Formula, Case, Functional, Remark, Bader charge of the reacting O atom at the transition state [e], Bader charge of the reacting H atom at the transition state [e], Bader charge of the reacting Hf atom at the transition state [e], Bader charge of the reacting Cl atom at the transition state [e]
amorphous SiO2 with 4.1×10¹⁴ OH/cm², "reaction O-H* + HfCl4 → O-HfCl3* + HCl at a full inhibitor layer of methanesulfonic acid (bound by MeSO3H + OH* → CH3SO3* + H2O; 3.4 per nm²), less one molecule per cell,, 1.45 nm² periodic slab model", r²SCAN+rVV10, one patch of a glass that a learned potential made; the slab has a lower form, -1.51, 0.46, 2.55, -0.46